Q: What does HSE06 on r2SCAN+rVV10 geometries give for rock salt Al0.67Sc0.33N with Ga on 16.7% of the cation sites (stress-free, one quasi-random Al24Sc16Ga8N48 cell) (remark: not checked against measurements)?
A: The highest filled level relative to the wurtzite phase's (aligned at the anions) is 0.99 eV and the lowest empty level relative to the wurtzite phase's (aligned at the anions) is -0.90 eV.

Task: estimate the HSE06 on r2SCAN+rVV10 geometries result for rs-Al₀.₈₃Sc₀.₁₇N with 4.17 cation% Gd (stress-free, one quasi-random Al38Sc8Gd2N48 cell) (remark: not checked against measurements; 4f levels left out).
Answer: highest filled level relative to the wurtzite phase's (aligned at the anions) 1.28 eV and lowest empty level relative to the wurtzite phase's (aligned at the anions) -0.76 eV

Task: estimate the HSE06 on r2SCAN+rVV10 geometries result for zincblende AlN with 25% Sc cation substitution (stress-free, one quasi-random Al36Sc12N48 cell) (remark: not checked against measurements).
Answer: highest filled level relative to the wurtzite phase's (aligned at the anions) -0.18 eV and lowest empty level relative to the wurtzite phase's (aligned at the anions) -0.84 eV

Q: What does HSE06 on r2SCAN+rVV10 geometries give for ZB Al₀.₆₇Sc₀.₃₃N:Mg (Mg on 18.8% of cation sites, compensating V_N on 6.25% of N sites) (stress-free, one quasi-random Al23Sc16Mg9N45 cell) (remark: not checked against measurements)?
A: The highest filled level relative to the wurtzite phase's (aligned at the anions) is -0.30 eV and the lowest empty level relative to the wurtzite phase's (aligned at the anions) is -0.39 eV.

Task: estimate the HSE06 on r2SCAN+rVV10 geometries result for zincblende Ga₀.₇₅Sc₀.₂₅N with 8.33% Gd cation substitution (stress-free, one quasi-random Ga32Sc12Gd4N48 cell) (remark: not checked against measurements; 4f levels left out).
Answer: highest filled level relative to the wurtzite phase's (aligned at the anions) -0.10 eV and lowest empty level relative to the wurtzite phase's (aligned at the anions) -0.20 eV

Task: estimate the HSE06 on r2SCAN+rVV10 geometries result for zincblende ZnO with 16.7% Mg cation substitution (stress-free, one quasi-random Zn40Mg8O48 cell) (remark: not checked against measurements).
Answer: highest filled level relative to the wurtzite phase's (aligned at the anions) 0.03 eV and lowest empty level relative to the wurtzite phase's (aligned at the anions) -0.11 eV

Task: estimate the HSE06 on r2SCAN+rVV10 geometries result for B1-phase Zn₀.₆₇Mg₀.₃₃O with Ge occupying 2.08% of the cation sites and 2.08% of the cation sites vacant for charge compensation (stress-free, one quasi-random Zn30Mg16GeO48 cell) (remark: not checked against measurements).
Answer: highest filled level relative to the wurtzite phase's (aligned at the anions) 0.04 eV and lowest empty level relative to the wurtzite phase's (aligned at the anions) 0.62 eV

Task: estimate the HSE06 on r2SCAN+rVV10 geometries result for layered hexagonal GaN alloyed with Ca and Nb (4.17% and 2.08% of the cation sublattice, respectively), flat layers imposed (stress-free, one quasi-random Ga45Ca2NbN48 cell) (remark: not checked against measurements).
Answer: highest filled level relative to the wurtzite phase's (aligned at the anions) 0.48 eV and lowest empty level relative to the wurtzite phase's (aligned at the anions) -0.01 eV

Task: estimate the HSE06 on r2SCAN+rVV10 geometries result for Al₀.₇₅Sc₀.₂₅N, layered hexagonal, buckling suppressed by constraint, Ga dopant on 16.7% of cation sites (stress-free, one quasi-random Al28Sc12Ga8N48 cell) (remark: not checked against measurements).
Answer: highest filled level relative to the wurtzite phase's (aligned at the anions) 1.22 eV and lowest empty level relative to the wurtzite phase's (aligned at the anions) -0.39 eV

Task: estimate the HSE06 on r2SCAN+rVV10 geometries result for rs-GaN with 4.17 cation% Yb (stress-free, one quasi-random Ga46Yb2N48 cell) (remark: not checked against measurements; 4f levels left out).
Answer: highest filled level relative to the wurtzite phase's (aligned at the anions) 0.27 eV and lowest empty level relative to the wurtzite phase's (aligned at the anions) -1.19 eV

Task: estimate the HSE06 on r2SCAN+rVV10 geometries result for zincblende GaN with 8.33% Er cation substitution (stress-free, one quasi-random Ga44Er4N48 cell) (remark: not checked against measurements; 4f levels left out).
Answer: highest filled level relative to the wurtzite phase's (aligned at the anions) -0.02 eV and lowest empty level relative to the wurtzite phase's (aligned at the anions) -0.15 eV

Task: estimate the HSE06 on r2SCAN+rVV10 geometries result for zinc blende Al0.67Sc0.33N with Zn on 6.25% of the cation sites and compensating vacancies on 2.08% of the N sites (stress-free, one quasi-random Al29Sc16Zn3N47 cell) (remark: not checked against measurements).
Answer: highest filled level relative to the wurtzite phase's (aligned at the anions) -0.02 eV and lowest empty level relative to the wurtzite phase's (aligned at the anions) -1.01 eV

Task: estimate the HSE06 on r2SCAN+rVV10 geometries result for AlN:Ca,O (layered hexagonal, planarity enforced, Ca = 8.33% of cations, O = 8.33% of anions) (stress-free, one quasi-random Al44Ca4N44O4 cell) (remark: not checked against measurements).
Answer: highest filled level relative to the wurtzite phase's (aligned at the anions) 0.64 eV and lowest empty level relative to the wurtzite phase's (aligned at the anions) 0.25 eV

Task: estimate the HSE06 on r2SCAN+rVV10 geometries result for rs-AlN with 16.7 cation% Y (stress-free, one quasi-random Al40Y8N48 cell) (remark: not checked against measurements).
Answer: highest filled level relative to the wurtzite phase's (aligned at the anions) 0.62 eV and lowest empty level relative to the wurtzite phase's (aligned at the anions) -0.11 eV

Task: estimate the HSE06 on r2SCAN+rVV10 geometries result for zincblende ZnO with 4.17% Ca cation substitution (stress-free, one quasi-random Zn46Ca2O48 cell) (remark: not checked against measurements).
Answer: highest filled level relative to the wurtzite phase's (aligned at the anions) 0.02 eV and lowest empty level relative to the wurtzite phase's (aligned at the anions) -0.10 eV

Q: What does HSE06 on r2SCAN+rVV10 geometries give for zinc blende Ga0.75Sc0.25N with La on 4.17% of the cation sites (stress-free, one quasi-random Ga34Sc12La2N48 cell) (remark: not checked against measurements)?
A: The highest filled level relative to the wurtzite phase's (aligned at the anions) is -0.01 eV and the lowest empty level relative to the wurtzite phase's (aligned at the anions) is -0.22 eV.

Task: estimate the HSE06 on r2SCAN+rVV10 geometries result for zincblende Ga₀.₇₅Sc₀.₂₅N with 16.7% B cation substitution (stress-free, one quasi-random Ga28Sc12B8N48 cell) (remark: not checked against measurements).
Answer: highest filled level relative to the wurtzite phase's (aligned at the anions) 0.61 eV and lowest empty level relative to the wurtzite phase's (aligned at the anions) -0.24 eV

Q: What does HSE06 on r2SCAN+rVV10 geometries give for cubic zinc-blende AlN with 16.7% of the cations substituted by Ca and 8.33% by Ta (stress-free, one quasi-random Al36Ca8Ta4N48 cell) (remark: not checked against measurements)?
A: The highest filled level relative to the wurtzite phase's (aligned at the anions) is 0.43 eV and the lowest empty level relative to the wurtzite phase's (aligned at the anions) is -0.72 eV.

Q: What does HSE06 on r2SCAN+rVV10 geometries give for cubic zinc-blende AlN with 6.25% of the cations substituted by Zn and 2.08% by Mo (stress-free, one quasi-random Al44Zn3MoN48 cell) (remark: not checked against measurements)?
A: The highest filled level relative to the wurtzite phase's (aligned at the anions) is 0.01 eV and the lowest empty level relative to the wurtzite phase's (aligned at the anions) is 0.31 eV.

Task: estimate the HSE06 on r2SCAN+rVV10 geometries result for layered hexagonal GaN alloyed with Ca and Zr (16.7% and 16.7% of the cation sublattice, respectively), flat layers imposed (stress-free, one quasi-random Ga32Ca8Zr8N48 cell) (remark: not checked against measurements).
Answer: highest filled level relative to the wurtzite phase's (aligned at the anions) 0.19 eV and lowest empty level relative to the wurtzite phase's (aligned at the anions) -0.05 eV

Task: estimate the HSE06 on r2SCAN+rVV10 geometries result for layered hexagonal GaN alloyed with Ca and Ti (8.33% and 8.33% of the cation sublattice, respectively), flat layers imposed (stress-free, one quasi-random Ga40Ca4Ti4N48 cell) (remark: not checked against measurements).
Answer: highest filled level relative to the wurtzite phase's (aligned at the anions) 0.42 eV and lowest empty level relative to the wurtzite phase's (aligned at the anions) 0.06 eV

Q: What does HSE06 on r2SCAN+rVV10 geometries give for rock salt ZnO with uncompensated vacancies on 6.25% of the O sites (stress-free, Zn48O45 cell) (remark: not checked against measurements; an electronic state is unsure)?
A: The highest filled level relative to the wurtzite phase's (aligned at the anions) is 1.61 eV and the lowest empty level relative to the wurtzite phase's (aligned at the anions) is -0.51 eV.

Q: What does HSE06 on r2SCAN+rVV10 geometries give for zinc blende AlN with Zn on 12.5% of the cation sites and Mo on 4.17% of the cation sites (stress-free, one quasi-random Al40Zn6Mo2N48 cell) (remark: not checked against measurements)?
A: The highest filled level relative to the wurtzite phase's (aligned at the anions) is 0.05 eV and the lowest empty level relative to the wurtzite phase's (aligned at the anions) is -0.04 eV.

Q: What does HSE06 on r2SCAN+rVV10 geometries give for layered hexagonal GaN alloyed with Mg and Ti (8.33% and 8.33% of the cation sublattice, respectively), flat layers imposed (stress-free, one quasi-random Ga40Mg4Ti4N48 cell) (remark: not checked against measurements)?
A: The highest filled level relative to the wurtzite phase's (aligned at the anions) is 0.47 eV and the lowest empty level relative to the wurtzite phase's (aligned at the anions) is 0.21 eV.